orthorhombic Sn₂Pb₅Te₇ (Immm), Immm order with 29% unlike pairs; r²SCAN; energy relative to the Immm order with 48% unlike pairs: -0.357 meV/atom